Compound & Symmetry & Method & Result \\
\hline
AlCu$_{2}$InPd$_{2}$Ti$_{2}$ & P-4m2 & DFT-r2SCAN & lightness (L*) 70; CIELAB a* 4; CIELAB b* (+ yellow, − blue) 1; C*$_{ab}$ 4 \\
C$_{4}$H$_{6}$CuO$_{5}$ & Pmn2$_{1}$ & r²SCAN+rVV10 & cell volume per atom 8.7 Å3/atom \\
MnO$_{8}$Ta$_{2}$Zn$_{2}$ & C2/c & r²SCAN+U & electron occupation of the 3d subshell per zinc atom 9.9; band center ε_3d − E$_{VBM}$ of occupied Zn states -5.49 eV; electron occupation of the 3d subshell per manganese atom 5.1; band center ε_3d − E$_{VBM}$ of occupied Mn states -2.12 eV; electron occupation of the 5d subshell per tantalum atom 2.4; band center ε_5d − E$_{VBM}$ of occupied Ta states -4.87 eV \\
F$_{6}$H$_{6}$HfO$_{2}$ & C2/c & r²SCAN+rVV10 & O quadrupolar coupling constant C$_{Q}$ (absolute value) 8.44 MHz; maximum oxygen nuclear quadrupole resonance (NQR) frequency 2.53 MHz \\
AsSb$_{2}$Te & R-3m & r²SCAN+rVV10 & mean atoms-in-molecules (AIM) basin volume for Sb 26.5 Å3; mean atoms-in-molecules (AIM) basin volume for As 24.4 Å3; mean atoms-in-molecules (AIM) basin volume for Te 32.0 Å3 \\
Cu$_{4}$Gd$_{3}$Sn$_{4}$ & Immm & DFT-r2SCAN & Gd spin moment magnitude (with SOC) 7.09 μB \\
Ca2CeF8 & C2/m & r²SCAN shifted to the HSE06 gap & long-wavelength limit of the optical refractive index n$_{∞}$ 1.64; electronic dielectric constant 2.70; RI at 589 nm 1.67; double refraction at long wavelengths 0.068; birefringence at 589 nm 0.077; Abbe no. 30 \\
Al$_{5}$BaCuPt & Imm2 & DFT-r2SCAN & Ba 5d partial density of states at the Fermi level per eV per Ba atom 0.31; Pt 5d partial density of states at the Fermi level per eV per Pt atom 0.17; Cu 3d partial density of states at the Fermi level per eV per Cu atom 0.068; Al 3p partial density of states at the Fermi level per eV per Al atom 0.25 \\
AlCa$_{2}$O$_{5}$Ti & Cc & r²SCAN+U & stiffness coefficient c$_{46}$ -2.5 GPa \\
CoTaTi & Fmmm & DFT-r2SCAN & bulk modulus B$_{0}$ 185 GPa \\
HO$_{12}$P$_{3}$Sr$_{5}$ apatite & - & r²SCAN + SOC & valence-band spin splitting 0.00 meV; VB spin-splitting coefficient α 0.00 eV Å; spin-splitting energy ΔE (CB) 0.00 meV; conduction-band spin-splitting constant α 0.00 eV Å \\
Fe$_{6}$Ga$_{6}$Lu & Immm & DFT-r2SCAN & Lu magnetic moment -0.15 μB \\